formula  case  method  remark  result
adlayer of cod on Al/Cu-terminated θ-CuAl2(101)  1.41 nm² cell, cod: 1,5-cyclooctadiene  r2SCAN+rVV10//rev-vdW-DF2  not checked against measurements; the surface itself rearranges; a forced packing, past saturation  ΔE_ads per adsorbate (mean, 5.0 nm^-2, negative = exothermic) 1.56 eV
an adlayer of NO on Al/Cu-terminated η2-CuAl(001) (axes b < c < a)  1.23 nm² cell  r2SCAN+rVV10//rev-vdW-DF2  not checked against measurements; the surface itself rearranges; at best metastable in rev-vdW-DF2  ΔE_ads per adsorbate (mean, 5.7 nm^-2, negative = exothermic) -2.66 eV